Simulation summary

DFT-r2SCAN predicts that HfZr5N6 (C2/m) (-0.75% biaxial strain in the (010) plane) has a longest Hf–X distance (X = first-shell neighbor) of 2.247 angstrom and a strain along the (010) plane normal of 0.554 %.